Calculated properties

Q: What does PBEsol give for the (100) surface of BaZnAl3 (I-4m2) (11.2 Å film)?
A: The surface energy is 0.92 J/m2.

Q: What does mTASK give for Al5PAsSb3 (11-20) (R3m) (8.4 Å thick film)?
A: The electron affinity is 3.58 eV.

Task: estimate the HISS result for ZrTiGe2O8 (010) (Cmm2) (9.8 Å thick film).
Answer: electron affinity 5.10 eV

Q: What does HSE06 give for RbSnTe2S (P-1) (remark: doubtful: the cells may differ in a second way, such as a distortion that only some of them made, so their differences needn't come from the stated change)?
A: The theoretical smallest direct gap is 1.964 eV.

Task: estimate the r2SCAN+rVV10 result for ordered LaAs0.5Sb0.5 (11-20) (P63/mmc) (11.0 Å thick film).
Answer: density of states within about 0.2 eV of the Fermi level 0.176 states/eV per atom

Task: estimate the r2SCAN+D3(BJ)+SOC result for HgBi2 (P-3m1).
Answer: volume 32.0 Å³/atom

Task: estimate the r²SCAN result for YNi2Cu4 (101) (I4/mmm) (3.8 Å thick film).
Answer: work function 4.69 eV

Q: What does LDA give for the (100) surface of MgIrP (Pnma) (9.5 Å film) (remark: doubtful: it includes the strain energy of another functional's geometry)?
A: The surface energy is 1.68 J/m2.

Q: What does r²SCAN give for Pt4Pd3 (010) (Immm) (3.9 Å thick film)?
A: The surface energy is 1.91 J/m2.

Q: What does EAM (force field) give for Ti3AuAl2 (P4/mmm)?
A: The volume is 17.7 Å³/atom.

Task: estimate the PBEsol result for La_Ba (12-fold site) in tI32-BaGe3 (1 out of 8).
Answer: density of states within about 0.4 eV of the Fermi level 0.386 states/eV per atom

Q: What does PBEsol give for Al2Ga3NP4 (C2) (remark: doubtful)?
A: The mean electron mass is 0.32 m_e.

Q: What does PBEsol give for Hf4Cu4Sn2Si2AsP3 (Fmm2)?
A: The energy of formation is -0.56 eV/atom.

Task: estimate the r²SCAN result for Pb_Sn in Pd9Sn2Bi (P4/mmm) (1 out of 4).
Answer: lattice constant a 4.052 Å, lattice constant c 12.10 Å, mean distance from the doped site to its 12 nearest neighbours 2.868 Å and change in volume per atom 0.883 %

Q: What does optPBE-vdW give for V_Ge^× (site 1 of 4) in GeSiC (P1) (48-atom supercell, elemental reference states) (remark: doubtful: it includes the strain energy of another functional's geometry)?
A: The defect formation energy is -1.17 eV.

Q: What does HSE06 give for Te_Br (next to 2 Ca) in Rb2CaBr4 (C2/m) (1 out of 20)?
A: The substitution energy is 2.85 eV.

Q: What does PBEsol give for CuSnSb2 (I-42d)?
A: The energy of formation is 0.11 eV/atom.

Task: estimate the PBEsol result for V_Pd^× (next to 1 Al, 2 In and 9 Pd) in Pd8InAl2 (P-1) (33-atom supercell, elemental reference states).
Answer: defect formation energy 1.55 eV

Task: estimate the PBEsol result for V_Sc^× (site 3 of 3) in Sc2S3 (R-3) (30-atom supercell) (remark: doubtful: the moment doesn't fit the electron count, so bands are partly filled on this k-mesh).
Answer: net spin moment of the cell 1.127 μB and largest spin moment on one atom 0.120 μB

Task: estimate the r²SCAN result for Bi_Sn in Pt9ZnSn2 (P4/mmm) (1 out of 8).
Answer: density of states within about 0.4 eV of the Fermi level 0.497 states/eV per atom

Q: What does LDA give for P_N in CsBiN (C2/m) (1 out of 8)?
A: The density of states within about 0.4 eV of the Fermi level is 0.564 states/eV per atom.

Q: What does r²SCAN give for Si_As in In7As2Sb5 (C2/m) (1 out of 6)?
A: The density of states within about 0.4 eV of the Fermi level is 0.516 states/eV per atom.

Task: estimate the rVV10 result for Fe_Ti in 1T-TiS2 (1 out of 9) (remark: doubtful: the moment doesn't fit the electron count, so bands are partly filled on this k-mesh).
Answer: density of states within about 0.4 eV of the Fermi level 0.315 states/eV per atom, spin polarisation near the Fermi level -35.06 %, net spin moment of the cell 1.734 μB and largest spin moment on one atom 1.612 μB

Task: estimate the r²SCAN result for V_W^× (site 2 of 3) in Ta2NbW5 (Pmm2) (32-atom supercell, elemental reference states).
Answer: defect formation energy 3.94 eV

Q: What does HLE17 give for V_Cd^× (next to 3 S and 1 Se) in Cd3Hg3S4Se2 (P3m1) (36-atom supercell) (remark: doubtful: the moment doesn't fit the electron count, so bands are partly filled on this k-mesh)?
A: The net spin moment of the cell is 1.557 μB and the largest spin moment on one atom is 0.214 μB.

Q: What does HSE06 give for a 2D sheet of ZrWMoS6?
A: The theoretical widest gap near the Fermi level is 0.923 eV and the theoretical gap between filled and empty levels is 0.799 eV.

Q: What does LDA give for CaScNi2Al4 (Amm2)?
A: The density of states within about 0.4 eV of the Fermi level is 0.505 states/eV per atom.

Q: What does HSE06+D3(BJ) give for a neutral N vacancy in HgC4N2H4Br2 (C2/m) (26-atom cell)?
A: The theoretical widest gap near the Fermi level is 1.762 eV, the theoretical gap between filled and empty levels is 1.634 eV, the net spin moment of the cell is 1 μB and the largest spin moment on one atom is 0.255 μB.

Task: estimate the r²SCAN result for TiAu2Zn2 (110) (Cmcm) (8.2 Å thick film).
Answer: surface energy 1.41 J/m2

Task: estimate the HSE06 result for H_i^× in AcMnOTe2 (C2/m) (30-atom supercell) (remark: not the ground state).
Answer: net spin moment of the cell 24.5 μB and largest spin moment on one atom 4.354 μB

Task: estimate the HISS result for HfAuZn4 (11-20) (P6/mmm) (8.6 Å thick film).
Answer: work function 4.30 eV

Task: estimate the MS1 result for Hf2ZrNbN4 (Pmm2).
Answer: density of states within about 0.4 eV of the Fermi level 0.317 states/eV per atom